Computed values

Calculations on Ru8Ge2BP (No. 107) with PET-OMat-S (machine-learned potential) (remark: doubtful: the cell and its end members may not have kept one structure) yield a ΔE_mix vs. P4mm Ru4GeP and P4mm Ru4GeB of 6.107 meV/atom.